At the LDA on r²SCAN+rVV10 geometries level, a parallel-plate capacitor of wurtzite-type Al<sub>0.67</sub>Sc<sub>0.33</sub>N(0001) with both Pt(111) plates grounded (8 cation planes thick, ordered alloy with zigzag chains of the rarer cation, fcc Pt strained to fit the film, abrupt single-domain model, with Nb in place of the metal of the electrode's first plane at its top interface, at the top electrode) (remark: the same calculation in r2SCAN+rVV10 missed its lab check; an electrode reconstructed; includes any change in the interface's bonding) shows a change in the electron barrier on polarization switching (pointing away from the electrode minus toward it) of -0.74 eV. At the r²SCAN+rVV10 level, vacancy-compensated Tm-doped Pca2₁ HfO<sub>2</sub>, Tm on 6.25% of cation sites and vacancies on 1.56% of O sites (unstressed, disorder represented by a single Hf<sub>30</sub>Tm<sub>2</sub>O<sub>63</sub> quasirandom cell) shows a volume per cation site of 33.42 Å³ and a mean polar displacement of the anions from their fluorite sites of 0.273 Å.